crystal & symmetry & case & functional & remark & v$_{F}$ (Fermi-surface average) [×10⁵ m/s] \\
\hline
orthorhombic Sc$_{2}$Os$_{5}$B$_{4}$ & Pbam, no. 55 & r2SCAN-optimized geometry with lattice parameters c < a < b & HSE06 hybrid DFT & its Fermi surface is small, so slight doping could change this greatly & 2.40 \\
orthorhombic ScGe$_{2}$ & Cmcm, no. 63 & r2SCAN-optimized geometry with lattice parameters c < a < b & HSE06 hybrid DFT & - & 9.44 \\
hexagonal Y$_{5}$Pt$_{3}$ & P6$_{3}$/mcm, no. 193 & relaxed using the r2SCAN functional & GGA-PBEsol & - & 2.55 \\
orthorhombic Ba$_{2}$BiSb$_{2}$ & Immm, no. 71 & r²SCAN geometry, a < b < c setting & GGA-PBEsol & without dispersion, so weakly bound layers or chains may lie too far apart & 7.19 \\
half-Heusler ZrNiBi & - & relaxed using the r2SCAN functional & GGA-PBEsol & - & 4.39 \\
monoclinic Re$_{2}$SbO$_{6}$ & C2/c, no. 15 & r2SCAN-relaxed structure, b < c < a & HSE06 hybrid DFT & - & 4.51 \\
orthorhombic RhGa$_{3}$ & Cmcm, no. 63 & structure optimized with r2SCAN, axes chosen so that b > c > a & HSE06 hybrid DFT & - & 7.50 \\
B11 ZrAg & - & relaxed using the r2SCAN functional & r2SCAN meta-GGA & - & 5.49 \\
MgZn2-type ZrRe$_{2}$ & - & relaxed using the r2SCAN functional & HSE06 hybrid DFT & - & 5.06 \\
tetragonal CaRu$_{2}$Ge$_{2}$ & I4/mmm, no. 139 & relaxed using the r2SCAN functional & GGA-PBEsol & - & 3.91 \\
hexagonal ordered Mg$_{0.75}$Hg$_{0.25}$ & P6$_{3}$/mmc, no. 194 & relaxed using the r2SCAN functional & HSE06 hybrid DFT & - & 9.22 \\
tetragonal Hf$_{2}$Zn & I4/mmm, no. 139 & relaxed using the r2SCAN functional & GGA-PBEsol & - & 4.53 \\
tetragonal CaNi$_{2}$As$_{2}$ & I4/mmm, no. 139 & relaxed using the r2SCAN functional & r2SCAN+SOC & - & 5.67 \\
tetragonal Hf$_{2}$Ni$_{2}$Sn & P4/mbm, no. 127 & relaxed using the r2SCAN functional & GGA-PBEsol & - & 4.87 \\
ThSi2-type BaGe$_{2}$ & - & relaxed using the r2SCAN functional & GGA-PBEsol & - & 4.76 \\
Zr5Sn3C & P63/mcm & r2SCAN structure & r2SCAN meta-GGA & - & 3.08 \\
IrTe2 & C2 & r2SCAN structure, axes b < a < c & HSE06 hybrid DFT & without dispersion, so weakly bound layers or chains may lie too far apart & 6.55 \\
orthorhombic BaPdAs$_{2}$ & Cmcm, no. 63 & r2SCAN-optimized geometry with lattice parameters c < a < b & r2SCAN+SOC & - & 6.78 \\
V$_{2}$GaC MAX phase & - & relaxed using the r2SCAN functional & GGA-PBEsol & - & 3.70 \\
Zr3Rh5 & Cmcm & r2SCAN structure, axes b < c < a & r2SCAN+SOC & - & 3.83 \\
tetragonal Pt$_{2}$Si & - & relaxed using the r2SCAN functional & r2SCAN meta-GGA & - & 12.2 \\
C14 Laves phase Na$_{2}$Ba & - & relaxed using the r2SCAN functional & HSE06 hybrid DFT & a lower, magnetic state may exist & 4.35 \\
β-Ca & - & relaxed using the r2SCAN functional & r2SCAN meta-GGA & the lattice has imaginary phonons at 295 K in one or more functionals & 5.24 \\
orthorhombic NiSi$_{2}$P$_{3}$ & Imm2, no. 44 & structure optimized with r2SCAN, axes chosen so that b > c > a & r2SCAN meta-GGA & - & 4.88 \\
cubic PdAsS & P2$_{1}$3, no. 198 & relaxed using the r2SCAN functional & r2SCAN+SOC & - & 3.67 \\
half-Heusler MgNiSb & F-43m, no. 216 & relaxed using the r2SCAN functional & r2SCAN meta-GGA & - & 7.40 \\
orthorhombic TaNiB & Cmcm, no. 63 & r2SCAN-optimized geometry with lattice parameters c < a < b & GGA-PBEsol & - & 4.22 \\
YPdSn & Pnma & r2SCAN structure, axes b < a < c & HSE06 hybrid DFT & - & 6.53 \\
YNiGa4 & Cmcm & r2SCAN structure, axes a < c < b & r2SCAN+SOC & - & 7.47 \\
rhombohedral Na$_{5}$Sn$_{2}$ & R-3m, no. 166 & relaxed using the r2SCAN functional & HSE06 hybrid DFT & - & 6.59 \\
YPdTl & P-62m & r2SCAN structure & r2SCAN meta-GGA & - & 4.73 \\
hexagonal Laves phase HfAl$_{2}$ & - & relaxed using the r2SCAN functional & HSE06 hybrid DFT & - & 4.86 \\